YSc2AlC (P4/mmm), neutral Al interstitial, 30-atom cell, from the pure elements / r2SCAN+SOC / defect formation energy 1.3 eV
Zn2Ni3W(1 0 1) (P4/mmm), t_film = 7.7 Å / DFT-PBEsol / work function 4.5 eV
GaSc3O, (110)-oriented film, ~13 Å thick, indexed on the ordered crystal's axes, outermost Sc replaced by Y / DFT-HSE06 / work function 2.8 eV
rhombohedral NbLiO3 (R3c) / optB86b-vdW / computed widest gap near the Fermi level 3.506 eV / computed gap between filled and empty levels 3.506 eV [observed: band gap = 4.0 eV (trigonal)]
ordered FeIn0.25Al0.75 (Pmmm) / PET-OMat-S (machine-learned potential) / volume 13 Å³ per atom
HgRb6S4 (P63mc), Al_Hg, substitution level 1/4 / DFT-HSE06 / computed widest gap near the Fermi level 2.040 eV / net spin moment of the cell 1 μB / largest spin moment on one atom 0.017 μB
Zr5Si3 (Fmmm), W_Zr (14-fold site), substitution level 1/20 / DFT (LDA) (remark: doubtful: it includes the strain energy of another functional's geometry) / substitution energy 0.6 eV
Mo5Nb3 (Im-3m) / PET-OMAD-S (machine-learned potential) / Poisson's ratio (Hill average) 0.354 / longitudinal speed of sound in a polycrystal 5.627 km/s / transverse speed of sound in a polycrystal 2.675 km/s / elastic Debye temperature 355.2 K
GeBiGaTe4 (R3m), two-dimensional crystal, 1-layer / r2SCAN+rVV10 (remark: doubtful) / electron affinity 4.8 eV
Ga2Sc2GeO8 (C2/m), Va_O^{0} (next to 2 Ga and 1 Ge), 26-atom cell, μi = μi(pure element) / MACE-MPA-0 (machine-learned potential) / defect formation energy 5.2 eV
W2Ca2N5 (C2/m) / DFT-PBEsol / elastic Debye temperature 384.3 K
CuAg2(1 0 1) (P4/nmm), t_film = 8.2 Å / DFT (LDA) / density of states within about 0.2 eV of the Fermi level 0.313 states/eV per atom
SnCdNaKS4(1 0 0) (I-4), t_film = 10.5 Å / DFT-r2SCAN / ionization potential 6.3 eV
Y5Ru4Ni (P4/mmm), (110) surface, 4.8 Å film / OFR2 / work function 3.0 eV
IrRuLa4 (Cmmm) / DFT-PBEsol / computed band gap 0.0 eV
NiCu2Pt6WMo2 (Amm2) / DFT-HSE06 / energy of formation -0.3 eV per atom